| Crystal | Case | Method | Remark | Core-level O 1s binding-energy shift (relative to the mean line inside the amorphous HfO2 without the defect) [eV] | Initial-state part of the O 1s shift (relative to the mean line inside the amorphous HfO2 without the defect) [eV] | Final-state (screening) part of the O 1s shift (relative to the mean line inside the amorphous HfO2 without the defect) [eV] |
|---|---|---|---|---|---|---|
| amorphous HfO2 film on a monolayer of WSe2 | O atom (bonded to 4 Hf at 2.05 to 2.76 Å; 4.0 Å from the defect's centre; 3.9 Å into the amorphous HfO2 from the other interface) at interstitial H (charge -1; 6.6 Å into the amorphous HfO2 from the interface) in a stack | PBEsol ΔSCF on HSE06+D3(BJ) geometries | atoms' shifts narrowly missed their lab check; one small model of the interface; includes a wider rearrangement of the stack | -0.52 | -0.51 | -0.01 |